Computed values

a free-standing (001) film of 6 cation layers cut from polar orthorhombic (Pca21) Hf0.5Zr0.5O2 (polar axis c, Hf and Zr in alternate planes, with 1 × (3 O replaced by 2 N) on each face per 26 Å² cell, faces named by its polarization as cut) was studied in HSE06 on r2SCAN+rVV10 geometries (remark: not checked against measurements), where its relative energy of the parent bulk polymorph, referenced to bulk monoclinic P21/c equals 67.1 meV per cation.
Within PBEsol on r2SCAN+rVV10 geometries, a free-standing (111) film of 5 cation layers cut from polar orthorhombic (Pca21) HfO2 (polar axis c, with 2 × (F⁻ added on the positive face and O replaced by F on the negative face) per 45 Å² cell) (remark: not checked against measurements) is found to have a relative energy of the parent bulk polymorph, referenced to bulk monoclinic P21/c of 60.0 meV per cation and an E_vac(P+ face) − E_vac(P− face) of 0.05 eV.
Within one-shot HSE06 on r2SCAN+rVV10 orbitals and geometries, a free-standing (001) film of 2 cation layers cut from polar orthorhombic (Pca21) ZrO2 (polar axis c, 1×2 cell, with 1 × (O²⁻ added on the positive face and O²⁻ taken off on the negative face) per 53 Å² cell, faces named by its polarization as cut) (remark: not checked against measurements) is found to have a relative energy of the parent bulk polymorph, referenced to bulk monoclinic P21/c of 62.4 meV per cation.